First-principles data

r2SCAN+rVV10 predicts that Sb(0001) on YB6(111) (calcium hexaboride structure) has a work of interfacial separation per unit area of 0.52 J/m^2, an effective work of adhesion min(W_sep, 2γ_metal) of 0.52 J/m^2, a contact angle of 42 deg and an interfacial separation of 2.36 Å.
r2SCAN+rVV10 gives R-3c Ga2O3(0001) on Fm-3m Pt(111) (remark: an idealized interface; this method failed its lab check) an inverse interface capacitance (electronic and ionic response) of -1.8 m²/F and an excess equivalent oxide thickness Δt_eq with ions relaxed in the field of -0.6 Å.
DFT-HSE06 gives a film of I-42d CuGaSe2 (110) on P-4m2 Ga2AsP (112) [zincblende (110)], fit 2 (remark: not checked against measurements) a barrier height for holes going from CuGaSe2 to Ga2AsP of -0.08 eV and a barrier height for electrons going from Ga2AsP to CuGaSe2 of -0.48 eV.
DFT-r2SCAN predicts that a TaPd2 contact on GaAs (100) has a specific interfacial energy of 0.81 J/m^2.
DFT-r2SCAN predicts that a Nb3Ga contact on Si (110) has a specific interfacial energy of 0.15 J/m^2.
r2SCAN+rVV10 with HSE06 band edges gives the I4/mcm CuAl2 (211)/P4/nmm BiOF (001) interface (remark: this method failed a lab check: a barrier's change between two metals on one substrate) a p-type Schottky barrier of 3.55 eV.
r2SCAN+rVV10 with HSE06 band edges predicts that the I4/mmm In (101)/P63/mmc MoS2 (0001) interface (remark: this method failed a lab check: a barrier's change between two metals on one substrate) has an n-type Schottky barrier of 0.39 eV and a p-type Schottky barrier of 1.06 eV.
DFT-r2SCAN gives Hf2Ga3 on AlGaN2(10-10) a specific interfacial energy of 0.96 J/m^2.
DFT-r2SCAN gives an Y3Si5 contact on Si (100), with C segregation a specific interfacial energy of 1.11 J/m^2.
DFT-r2SCAN predicts that H in an interstitial site at the interface between NiSi0.5Ge0.5(010) and the Si0.5Ge0.5(001) substrate (1.62×10¹⁴ atoms/cm²) (remark: another sort of site lies lower; a nearly equal site gives another shift; the Fermi level reaches a band edge; an idealized interface; this method failed its lab check) has a ΔSBH for electrons (doped − undoped) of 0.03 eV.
DFT-r2SCAN predicts that a largely disordered Y3Mo/amorphous HfSiO4 gate stack, with 4.5 O/nm² at the interface (remark: a learned potential made the glass; this method failed its lab check) has an EWF of 3.785 eV.
r2SCAN+rVV10 with HSE06 band edges predicts that Fm-3m ThGe(100) on P-3m1 CaMg2Sb2(10-11) (remark: this method failed a lab check: a barrier's change between two metals on one substrate) has an n-type Schottky barrier of 0.72 eV and a p-type Schottky barrier of 0.45 eV.
DFT-r2SCAN predicts that Ca dissolved in Cu at 550 K has a free energy of grain boundary segregation of -1.345 eV, a lowest site segregation energy ΔE_seg of -1.507 eV and a volume increase per atom of solute in solid solution of 14.247 Å³.
DFT-r2SCAN predicts that Cr on CdTe(110) has a specific interfacial energy of 2.14 J/m^2.
r2SCAN+rVV10 with HSE06 band edges gives a film of Fdd2 Ag2O3 (010) on I41/a CaMoO4 (001) a barrier height for holes going from Ag2O3 to CaMoO4 of 1.45 eV and a barrier height for electrons going from CaMoO4 to Ag2O3 of -1.66 eV.
r2SCAN+rVV10 predicts that R-3 Ba2BiSbO6(10-14) on F-43m HfPdSn(110) has an interface separation energy of 2.75 J/m^2, a shortest nearest-neighbor distance across the interface of 1.92 Å and an interfacial dipole energy of -0.94 eV.
r2SCAN+rVV10 gives Cmce Ga (111) on P-3m1 CaMg2N2 (0001) a shortest nearest-neighbor distance across the interface of 1.97 Å and an interfacial dipole energy of 2.08 eV.
r2SCAN with HSE06 band edges gives an IrGa contact on InAs (100) (remark: this method failed its lab check) an n-type Schottky barrier of -0.51 eV and a p-type Schottky barrier of 0.76 eV.
r2SCAN+rVV10 with HSE06 band edges predicts that Imm2 Cu2GeTe3(010) on Pnma Sb2Se3(100) (remark: this method failed a lab check: a barrier's change between two metals on one substrate) has an n-type Schottky barrier of 0.15 eV and a p-type Schottky barrier of 1.19 eV.
DFT-r2SCAN predicts that an AuSb2 contact on 4H-SiC (0001) has a specific interfacial energy of 1.78 J/m^2.
r2SCAN with HSE06 band edges gives an AgPt/amorphous SiO2 gate stack (remark: a learned potential made the glass; doubtful) a p-type Schottky barrier of 5.159 eV.
r2SCAN+rVV10 predicts that P63/mmc SrCuAs (10-10) on P42/mnm GeO2 (100) has an interface separation energy of 0.59 J/m^2, a shortest nearest-neighbor distance across the interface of 1.97 Å and an interfacial dipole energy of -1.63 eV.
r2SCAN+rVV10 with HSE06 band edges predicts that a film of Fm-3m BaO (100) on P43212 ZnP2 (001) has a barrier height for holes going from BaO to ZnP2 of -0.69 eV and a barrier height for electrons going from ZnP2 to BaO of 0.41 eV.
DFT-r2SCAN gives LaPd5 on AlGaN2(000-1) a specific interfacial energy of 1.44 J/m^2.
r2SCAN with HSE06 band edges predicts that a crystalline HfNbC2/amorphous Al2O3 gate stack, with 7 O/nm² at the interface (remark: a learned potential made the glass; doubtful) has a p-type Schottky barrier of 4.216 eV.
a dielectric-dependent hybrid+SOC predicts that the interface of KTaO3 with CaHfO3 on CaHfO3(001) (remark: this method failed a lab check: barrier for electrons) has a barrier height for electrons going from KTaO3 to CaHfO3 of 2.664 eV.
DFT-r2SCAN predicts that a Ti3AlC2 contact on AlGaN2 (10-10) has a specific interfacial energy of -1.91 J/m^2.
DFT-r2SCAN predicts that a NbIr3 contact on ZnS (110) has a specific interfacial energy of 1.90 J/m^2.
r2SCAN+rVV10 with HSE06 band edges predicts that a vertical MoSeS/PdSe2 heterostructure of monolayers (remark: this method failed a lab check: barrier for holes) has a barrier height for holes going from PdSe2 to MoSeS of 0.290 eV.
r2SCAN+rVV10 predicts that Ima2 Ca2Ga2O5 (010) on F-43m SiC (110) has an interface separation energy of 3.34 J/m^2, a shortest nearest-neighbor distance across the interface of 1.64 Å and an interfacial dipole energy of -0.81 eV.
r2SCAN with HSE06 band edges gives a Ti3Hf/amorphous SiO2 gate stack (remark: a learned potential made the glass; doubtful) a p-type Schottky barrier of 5.545 eV.
r2SCAN+rVV10 with HSE06 band edges gives the P4/mmm BaNb4O6 (001)/P-4m2 AlInP2 (100) [zincblende (110)] interface (remark: this method failed a lab check: a barrier's change between two metals on one substrate) an n-type Schottky barrier of 1.10 eV and a p-type Schottky barrier of 1.09 eV.